Relaxed structures from a DFT study of Ga on Al's site at the perfect basal screw dislocation in AlN (P63mc)

They can include metastable forms and reference structures, such as a clean host or a free molecule. Learned potentials proposed many of the starting structures, and made any amorphous part.

The defect in the dipole's cell (Al287GaN288), relaxed in r2SCAN:
576
Lattice="16.2484 -14.9327 1.5532 16.1962 14.9327 -1.5536 0 0 12.4276" pbc="T T T"
N 22.727 7.176 -0.655
Al 10.132 7.763 -0.597
Al 20.933 7.772 -0.479
N 20.938 9.669 -0.458
N 20.932 4.708 -0.374
Al 11.943 5.284 -0.385
N 11.929 7.179 -0.438
N 17.327 7.183 -0.367
Al 15.532 7.77 -0.36
N 15.535 9.665 -0.362
Al 11.935 10.244 -0.45
Al 17.328 10.257 -0.357
N 15.538 4.691 -0.28
Al 17.329 5.288 -0.292
N 17.325 12.153 -0.288
Al 15.532 12.741 -0.264
N 11.927 2.192 -0.162
Al 20.908 2.81 -0.226
N 17.317 2.201 -0.118
Al 15.528 2.794 -0.13
N 15.555 -0.294 0.122
Al 17.339 0.303 0.098
N 20.943 -0.301 0.184
Al 11.958 0.291 0.16
N 3.774 2.202 0.183
Al 29.061 2.795 0.178
N 17.35 -2.781 0.292
Al 15.557 -2.192 0.267
Al 22.704 0.327 0.271
N 25.404 2.19 0.321
N 11.962 -2.796 0.359
Al 20.954 -2.2 0.386
N 10.199 -0.307 0.352
Al 10.176 -2.192 0.503
Al 7.442 2.791 0.518
N 10.163 -5.268 0.624
Al 22.757 -4.676 0.629
N 22.743 -2.779 0.604
N 7.44 4.687 0.582
Al 25.448 5.276 0.602
N 26.386 -5.272 0.934
Al 6.535 -4.67 0.93
N 9.215 7.173 0.941
Al 23.643 7.767 0.872
N 6.523 -2.771 0.96
Al 23.668 2.794 1.032
N 23.663 4.689 0.972
Al 9.225 5.273 0.953
Al 26.4 -2.194 1.056
N 20.023 7.188 1.091
Al 12.837 7.766 1.123
N 12.84 9.659 1.111
Al 20.026 10.256 1.113
N 28.186 -2.797 1.199
Al 4.732 -2.197 1.171
N 26.425 -0.308 1.209
N 9.178 2.189 1.236
N 12.847 4.689 1.195
Al 20.023 5.295 1.179
N 14.632 7.179 1.194
Al 18.228 7.773 1.177
N 18.231 9.668 1.187
Al 14.633 10.252 1.193
Al 6.481 0.326 1.304
N 18.231 4.699 1.268
Al 14.639 5.283 1.258
N 14.634 12.147 1.273
Al 18.227 12.741 1.273
N 4.72 -0.3 1.373
N 31.78 -0.294 1.435
Al 28.182 0.291 1.398
N 14.626 2.198 1.44
N 19.997 2.202 1.37
Al 12.838 2.794 1.378
Al 18.216 2.8 1.41
Al 1.12 0.303 1.46
N 14.653 -12.735 1.669
Al 18.242 -12.133 1.697
N 12.872 -0.3 1.73
N 18.247 -0.293 1.676
Al 14.65 0.297 1.657
Al 20.029 0.311 1.689
N 28.151 2.193 1.718
N 18.257 -10.234 1.84
N 14.659 -2.786 1.837
Al 18.252 -2.192 1.837
Al 4.682 2.809 1.778
N 12.874 -10.243 1.914
Al 14.665 -9.65 1.851
Al 20.048 -9.639 1.928
N 14.658 -7.754 1.915
Al 18.254 -7.161 1.932
N 18.256 -5.265 1.922
Al 14.659 -4.681 1.917
N 20.043 -2.783 1.939
Al 12.866 -2.196 1.884
Al 9.222 0.275 1.898
N 6.436 2.179 1.938
Al 26.376 2.8 1.885
N 20.049 -7.746 2.018
Al 12.863 -7.165 1.986
N 12.866 -5.273 1.999
Al 20.052 -4.679 1.997
N 23.725 -0.295 1.963
N 9.238 -2.776 2.101
N 26.379 4.686 2.108
Al 6.505 5.272 2.125
N 9.241 -7.757 2.169
Al 23.67 -7.169 2.237
N 23.677 -5.267 2.206
Al 9.248 -4.676 2.193
Al 23.678 -2.189 2.166
N 7.454 -5.263 2.459
Al 25.471 -4.679 2.471
Al 7.455 -2.187 2.502
Al 22.728 5.275 2.536
N 22.727 7.175 2.451
Al 10.132 7.764 2.51
N 25.461 -2.779 2.564
N 10.156 4.685 2.554
Al 20.933 7.771 2.627
N 20.938 9.669 2.649
N 3.822 -2.781 2.725
N 7.502 -0.292 2.711
N 22.659 2.178 2.719
N 20.931 4.708 2.733
Al 11.943 5.284 2.722
N 11.929 7.179 2.669
N 17.327 7.183 2.739
Al 15.532 7.77 2.747
N 15.535 9.664 2.745
Al 11.934 10.244 2.657
Al 17.328 10.257 2.75
Al 29.09 -2.196 2.78
Al 25.444 0.275 2.769
Al 10.152 2.799 2.778
N 15.538 4.691 2.827
Al 17.329 5.288 2.814
N 17.325 12.152 2.819
Al 15.533 12.741 2.843
N 29.097 -0.3 2.935
N 11.927 2.192 2.945
Al 20.905 2.81 2.881
N 2.026 -0.293 2.987
Al 3.808 0.312 2.975
Al 30.875 0.297 3.007
N 17.317 2.201 2.988
Al 15.528 2.794 2.976
N 17.343 -12.732 3.227
Al 15.555 -12.139 3.239
N 15.557 -0.294 3.228
Al 17.342 0.303 3.203
N 20.942 -0.3 3.291
Al 11.957 0.291 3.267
N 3.774 2.202 3.29
Al 29.062 2.795 3.285
N 15.564 -10.241 3.389
Al 17.355 -9.645 3.401
N 17.35 -2.781 3.398
Al 15.557 -2.192 3.374
Al 22.704 0.326 3.365
N 25.401 2.19 3.426
N 20.957 -10.226 3.481
Al 11.969 -9.648 3.494
N 11.955 -7.752 3.547
N 17.353 -7.75 3.476
Al 15.558 -7.163 3.469
N 15.56 -5.268 3.471
Al 17.354 -4.677 3.467
N 11.962 -2.796 3.465
Al 20.954 -2.198 3.493
N 10.199 -0.307 3.459
Al 20.959 -7.164 3.589
N 20.964 -5.266 3.568
Al 11.96 -4.688 3.56
Al 10.176 -2.192 3.61
Al 7.442 2.791 3.625
Al 10.158 -7.166 3.706
N 10.163 -5.269 3.731
Al 22.758 -4.673 3.734
N 22.744 -2.774 3.706
N 7.44 4.687 3.689
Al 25.448 5.277 3.708
N 22.753 -7.761 3.765
N 26.386 -5.271 4.04
Al 6.535 -4.67 4.037
N 9.215 7.173 4.048
Al 23.643 7.768 3.979
N 6.523 -2.771 4.067
Al 23.665 2.794 4.137
N 23.662 4.69 4.077
Al 9.225 5.274 4.06
Al 26.399 -2.192 4.162
N 20.023 7.189 4.197
Al 12.837 7.767 4.23
N 12.84 9.659 4.217
Al 20.026 10.256 4.22
N 28.185 -2.797 4.305
Al 4.732 -2.197 4.279
N 26.423 -0.307 4.313
N 9.178 2.189 4.343
N 12.847 4.689 4.302
Al 20.022 5.295 4.286
N 14.632 7.179 4.301
Al 18.228 7.774 4.284
N 18.231 9.668 4.294
Al 14.633 10.252 4.3
Al 6.481 0.326 4.411
N 18.231 4.699 4.375
Al 14.638 5.283 4.365
N 14.634 12.147 4.38
Al 18.227 12.742 4.38
N 4.72 -0.3 4.48
N 31.781 -0.294 4.542
Al 28.181 0.291 4.504
N 14.625 2.198 4.547
N 19.996 2.203 4.477
Al 12.838 2.795 4.484
Al 18.215 2.801 4.517
Al 1.121 0.303 4.567
N 14.653 -12.735 4.776
Al 18.242 -12.133 4.804
N 12.872 -0.3 4.836
N 18.247 -0.293 4.783
Al 14.65 0.297 4.762
Al 20.029 0.312 4.794
N 28.15 2.193 4.825
N 18.257 -10.234 4.947
N 14.658 -2.786 4.943
Al 18.252 -2.192 4.944
Al 4.682 2.809 4.885
N 12.874 -10.243 5.021
Al 14.665 -9.65 4.958
Al 20.048 -9.639 5.035
N 14.658 -7.754 5.022
Al 18.254 -7.16 5.038
N 18.257 -5.265 5.029
Al 14.659 -4.681 5.024
N 20.043 -2.782 5.046
Al 12.866 -2.196 4.99
Al 9.222 0.275 5.005
N 6.436 2.179 5.045
Al 26.375 2.8 4.991
N 20.049 -7.746 5.125
Al 12.863 -7.165 5.093
N 12.866 -5.273 5.106
Al 20.052 -4.679 5.103
N 23.725 -0.293 5.058
N 9.238 -2.776 5.208
N 26.379 4.687 5.215
Al 6.505 5.273 5.231
N 9.241 -7.757 5.275
Al 23.669 -7.168 5.344
N 23.677 -5.265 5.312
Al 9.248 -4.676 5.3
Al 23.677 -2.188 5.27
N 7.454 -5.263 5.566
Al 25.471 -4.678 5.578
Al 7.455 -2.187 5.609
Al 22.728 5.277 5.641
N 22.727 7.176 5.557
Al 10.132 7.765 5.617
N 25.46 -2.777 5.67
N 10.156 4.685 5.661
Al 20.933 7.772 5.733
N 3.822 -2.781 5.832
N 7.502 -0.292 5.818
N 22.66 2.181 5.821
N 20.93 4.709 5.84
Al 11.943 5.284 5.828
N 11.929 7.18 5.776
N 17.327 7.184 5.846
N 20.938 9.669 5.756
Al 11.935 10.244 5.763
Al 29.09 -2.196 5.886
Al 25.446 0.276 5.874
Al 10.152 2.799 5.885
N 15.538 4.692 5.934
Al 17.328 5.289 5.921
Al 15.532 7.77 5.853
N 15.535 9.665 5.852
Al 17.328 10.257 5.857
N 17.325 12.153 5.925
Al 15.532 12.741 5.95
N 29.098 -0.3 6.04
Al 20.905 2.812 5.987
N 2.026 -0.293 6.094
Al 3.808 0.312 6.082
Al 30.876 0.298 6.113
N 11.927 2.192 6.052
N 17.315 2.201 6.094
Al 15.527 2.794 6.083
N 17.343 -12.732 6.334
Al 15.555 -12.139 6.346
N 15.555 -0.294 6.334
Al 17.339 0.303 6.308
N 20.943 -0.299 6.397
Al 11.958 0.291 6.374
N 3.774 2.203 6.396
Al 29.061 2.795 6.392
N 15.564 -10.241 6.496
Al 17.355 -9.645 6.508
N 17.35 -2.782 6.504
Al 15.557 -2.192 6.48
Al 22.703 0.331 6.459
N 25.403 2.191 6.533
N 20.957 -10.226 6.588
Al 11.969 -9.647 6.601
N 17.353 -7.75 6.583
Al 15.558 -7.163 6.576
N 15.56 -5.269 6.578
Al 17.354 -4.678 6.573
N 11.962 -2.796 6.572
Al 20.954 -2.198 6.6
N 10.199 -0.307 6.566
N 11.955 -7.752 6.654
Al 20.959 -7.165 6.695
N 20.964 -5.267 6.673
Al 11.96 -4.688 6.667
Al 10.176 -2.192 6.717
Al 7.442 2.791 6.732
Al 10.158 -7.166 6.813
N 10.163 -5.268 6.837
Al 22.757 -4.673 6.84
N 22.744 -2.773 6.812
N 7.44 4.687 6.796
Al 25.449 5.278 6.815
N 22.753 -7.76 6.872
N 26.386 -5.27 7.146
Al 6.535 -4.67 7.145
Al 23.643 7.766 7.086
N 6.523 -2.771 7.174
Al 23.667 2.799 7.238
N 23.663 4.694 7.181
Al 9.225 5.274 7.167
N 9.215 7.174 7.154
Al 26.401 -2.192 7.268
N 20.022 7.191 7.304
Al 12.837 7.767 7.337
N 12.84 9.659 7.324
Al 20.026 10.255 7.327
N 28.186 -2.797 7.412
Al 4.732 -2.197 7.386
N 26.429 -0.307 7.415
N 12.847 4.689 7.409
Al 20.02 5.298 7.392
N 14.632 7.179 7.408
Al 18.227 7.774 7.391
N 18.23 9.669 7.401
Al 14.633 10.252 7.407
Al 6.481 0.326 7.518
N 9.178 2.189 7.45
N 18.23 4.7 7.481
Al 14.639 5.283 7.472
N 14.634 12.147 7.487
Al 18.227 12.741 7.487
N 4.72 -0.3 7.587
N 31.781 -0.293 7.649
Al 28.185 0.292 7.609
N 19.993 2.204 7.583
Al 12.838 2.794 7.591
Al 18.213 2.801 7.623
Al 1.121 0.303 7.674
N 14.626 2.198 7.654
N 14.653 -12.735 7.883
Al 18.242 -12.133 7.911
N 12.873 -0.3 7.943
N 18.242 -0.294 7.887
Al 14.651 0.297 7.87
Al 20.02 0.314 7.895
N 28.15 2.194 7.932
Al 18.251 -2.193 8.05
Al 4.682 2.809 7.992
N 12.873 -10.242 8.128
N 18.257 -10.234 8.054
Al 14.665 -9.65 8.065
Al 20.048 -9.639 8.142
N 14.658 -7.754 8.129
Al 18.253 -7.161 8.145
N 18.255 -5.267 8.136
Al 14.659 -4.681 8.131
N 14.659 -2.786 8.05
N 20.041 -2.788 8.15
Al 12.866 -2.196 8.098
N 23.751 -0.293 8.135
Al 9.222 0.275 8.112
Al 26.375 2.802 8.098
N 20.049 -7.745 8.232
Al 12.863 -7.165 8.2
N 12.866 -5.273 8.213
Al 20.051 -4.682 8.209
N 6.436 2.179 8.152
N 9.238 -2.776 8.315
N 26.378 4.687 8.322
Al 6.505 5.273 8.338
N 9.241 -7.755 8.382
N 23.677 -5.264 8.418
Al 9.248 -4.677 8.407
Al 23.679 -2.189 8.374
Al 23.669 -7.167 8.45
N 7.454 -5.263 8.673
Al 25.472 -4.678 8.684
Al 7.455 -2.187 8.716
N 22.727 7.174 8.665
Al 10.132 7.764 8.723
N 25.461 -2.778 8.776
N 10.156 4.685 8.768
Al 22.728 5.272 8.75
Al 20.933 7.77 8.841
N 3.822 -2.781 8.939
N 7.502 -0.292 8.925
N 22.66 2.231 8.914
N 20.926 4.715 8.946
Al 11.943 5.284 8.935
N 11.929 7.179 8.883
N 20.938 9.668 8.863
Al 11.934 10.245 8.87
Al 29.089 -2.196 8.993
Al 25.452 0.281 8.973
Al 10.152 2.799 8.992
N 15.538 4.691 9.041
Al 17.329 5.289 9.028
N 17.327 7.184 8.953
Al 15.532 7.77 8.961
N 15.535 9.665 8.959
Al 17.328 10.257 8.964
N 17.325 12.153 9.032
N 29.097 -0.3 9.147
Al 20.897 2.82 9.092
Al 15.532 12.741 9.057
N 2.026 -0.293 9.201
Al 3.808 0.312 9.189
Al 30.875 0.298 9.221
N 11.927 2.192 9.159
N 17.317 2.201 9.202
Al 15.528 2.794 9.19
N 17.343 -12.732 9.441
N 15.556 -0.294 9.441
Al 17.341 0.302 9.417
Al 15.555 -12.139 9.453
N 20.897 -0.318 9.501
Al 11.958 0.291 9.481
N 3.774 2.203 9.503
Al 29.061 2.795 9.499
N 15.564 -10.241 9.603
Al 17.355 -9.646 9.615
N 17.351 -2.781 9.612
Al 15.557 -2.192 9.588
Ga 22.701 0.326 9.599
N 25.401 2.189 9.64
N 20.957 -10.226 9.695
Al 11.969 -9.647 9.708
N 17.353 -7.751 9.69
Al 15.558 -7.163 9.683
N 15.56 -5.268 9.685
Al 17.354 -4.677 9.68
N 11.963 -2.796 9.679
Al 20.948 -2.209 9.707
N 10.199 -0.307 9.673
N 11.955 -7.752 9.761
Al 20.959 -7.163 9.802
N 20.964 -5.265 9.781
Al 11.96 -4.688 9.774
Al 10.176 -2.192 9.824
Al 7.442 2.791 9.839
Al 10.158 -7.166 9.92
N 10.163 -5.268 9.945
Al 22.758 -4.671 9.947
N 22.746 -2.768 9.919
N 7.44 4.687 9.902
Al 25.448 5.278 9.923
N 22.753 -7.76 9.978
Al 23.643 7.766 10.193
N 26.386 -5.271 10.253
Al 6.535 -4.671 10.251
N 6.523 -2.771 10.281
N 23.664 4.694 10.295
Al 9.225 5.274 10.274
N 9.215 7.174 10.262
Al 26.398 -2.192 10.375
Al 23.665 2.795 10.352
N 20.022 7.191 10.413
Al 12.837 7.767 10.444
N 12.84 9.659 10.431
Al 20.027 10.255 10.434
N 28.185 -2.796 10.518
Al 4.732 -2.197 10.492
N 26.422 -0.306 10.523
N 12.848 4.689 10.516
Al 20.021 5.298 10.502
N 14.632 7.179 10.515
Al 18.227 7.774 10.498
N 18.23 9.669 10.508
Al 14.633 10.252 10.514
Al 6.481 0.326 10.624
N 9.178 2.189 10.557
N 18.231 4.699 10.589
Al 14.639 5.283 10.579
N 14.633 12.147 10.594
Al 18.227 12.741 10.594
N 4.72 -0.3 10.693
Al 28.181 0.291 10.716
N 19.999 2.203 10.691
Al 12.839 2.794 10.698
Al 18.216 2.801 10.732
N 31.78 -0.294 10.756
Al 1.12 0.303 10.781
N 14.626 2.198 10.761
N 14.653 -12.735 10.99
Al 18.242 -12.133 11.018
N 18.242 -0.293 10.999
Al 14.651 0.297 10.977
Al 20.022 0.313 11.015
N 28.15 2.193 11.038
N 12.873 -0.3 11.05
Al 4.682 2.809 11.099
N 12.874 -10.243 11.235
N 18.257 -10.234 11.161
Al 14.665 -9.65 11.172
Al 20.048 -9.639 11.249
N 14.658 -7.754 11.236
N 18.256 -5.266 11.243
Al 14.659 -4.681 11.238
N 14.659 -2.786 11.157
Al 12.866 -2.196 11.205
Al 18.251 -2.193 11.159
Al 9.222 0.275 11.219
Al 26.375 2.8 11.205
N 20.049 -7.745 11.338
Al 12.863 -7.165 11.307
Al 18.253 -7.161 11.252
N 12.866 -5.273 11.32
Al 20.051 -4.682 11.319
N 20.042 -2.786 11.262
N 23.744 -0.314 11.326
N 6.436 2.179 11.259
N 9.238 -2.776 11.422
N 26.379 4.686 11.429
Al 6.505 5.273 11.445
N 9.241 -7.756 11.489
N 23.677 -5.264 11.525
Al 9.248 -4.677 11.514
Al 23.68 -2.2 11.494
Al 23.669 -7.168 11.557
N 7.454 -5.263 11.78
Al 25.473 -4.681 11.792
Al 7.455 -2.187 11.823
N 25.464 -2.783 11.885
N 10.156 4.685 11.874
Al 22.729 5.277 11.857
N 3.822 -2.781 12.046
N 7.502 -0.292 12.031
N 22.663 2.178 12.042
Al 29.089 -2.196 12.1
Al 25.454 0.277 12.093
Al 10.152 2.799 12.099
N 2.026 -0.293 12.308
N 29.095 -0.3 12.255
Al 3.808 0.312 12.296
Al 30.874 0.297 12.328
N 17.343 -12.732 12.547
Al 15.555 -12.139 12.56
N 15.564 -10.241 12.71
Al 17.355 -9.645 12.722
N 20.957 -10.226 12.802
Al 11.969 -9.648 12.815
N 17.353 -7.75 12.797
Al 15.558 -7.163 12.79
N 15.56 -5.269 12.792
Al 17.354 -4.677 12.788
N 11.955 -7.752 12.868
Al 20.959 -7.165 12.91
N 20.963 -5.268 12.889
Al 11.96 -4.688 12.881
Al 10.158 -7.166 13.027
N 22.753 -7.76 13.085
